DFT results

Compound	Case	Method	Remark	¹⁷O C_Q [MHz]
amorphous-phase InGaZnO4	O atom (bonded to 2 In, 1 Ga and 1 Zn; 3.98 Å from the defect) at an O vacancy (charge 0; the missing O was bonded to 2 In, 1 Ga and 1 Zn; nearest metals In at 1.9 Å, Zn at 2.0 Å, Ga at 2.0 Å, In at 2.1 Å and Zn at 3.3 Å)	HSE06 on r2SCAN geometries	such values missed their lab check; a learned potential made the glass	-3.14